Simulation summary

Pt2Sn3 (P6_3/mmc) by DFT (PBEsol) -> DOS near EF (about ±0.2 eV) 0.334 states/eV per atom, Voigt–Reuss–Hill shear modulus 32.83 GPa, Hill-averaged Young's modulus 90.22 GPa, C11 164.8 GPa, C12 108.6 GPa, C13 80.60 GPa